Formula  Space group  Functional  Result
Al2Th  No. 191  DFT-r2SCAN  ρ(300 K) for 8 nm × 8 nm wire from r2SCAN 72.1 uOhm cm
Al5CuTi2  No. 123  DFT-r2SCAN  ρ(300 K) for 8 nm × 8 nm wire from r2SCAN 20.5 uOhm cm; κ_el(300 K) 87 W/mK
MoP (molybdenum phosphide)  No. 187  DFT-r2SCAN  ρ(300 K) for 8 nm × 8 nm wire from r2SCAN 17.2 uOhm cm
LiCuAl2  Fm-3m  DFT-r2SCAN  ρ(300 K) for 8 nm × 8 nm wire from r2SCAN 19.1 uOhm cm
ThNbGe  P4/nmm  DFT-r2SCAN  ρ(300 K) for 8 nm × 8 nm wire from r2SCAN 29.4 uOhm cm
KSrPd3Au  R3m  DFT-r2SCAN  ρ(300 K) for 8 nm × 8 nm wire from r2SCAN 49.4 uOhm cm
VNaB4  No. 191  DFT-r2SCAN  ρ(300 K) for 8 nm × 8 nm wire from r2SCAN 53.0 uOhm cm
Be2Ir3Si  No. 164  DFT-r2SCAN  ρ(300 K) for 8 nm × 8 nm wire from r2SCAN 17.6 uOhm cm
Ti4MoRuB4  P4/m  DFT-r2SCAN  ρ(300 K) for 8 nm × 8 nm wire from r2SCAN 17.2 uOhm cm
CuYP2  No. 11  DFT-r2SCAN  ρ(300 K) for 8 nm × 8 nm wire from r2SCAN 40.9 uOhm cm
NbZn2Ga  P4/mmm  DFT-r2SCAN  ρ(300 K) for 8 nm × 8 nm wire from r2SCAN 27.4 uOhm cm
D03 Mg3Y  -  DFT-r2SCAN  ρ(300 K) for 8 nm × 8 nm wire from r2SCAN 28.6 uOhm cm
AlLa2Si3  No. 44  DFT-r2SCAN  ρ(300 K) for 8 nm × 8 nm wire from r2SCAN 29.4 uOhm cm
ZrSnPo  P4/nmm  DFT-r2SCAN  ρ(300 K) for 8 nm × 8 nm wire from r2SCAN 96.1 uOhm cm
Al3Zr2  No. 43  DFT-r2SCAN  ρ(300 K) for 8 nm × 8 nm wire from r2SCAN 38.0 uOhm cm
Al2Hf  No. 65  DFT-r2SCAN  ρ(300 K) for 8 nm × 8 nm wire from r2SCAN 28.0 uOhm cm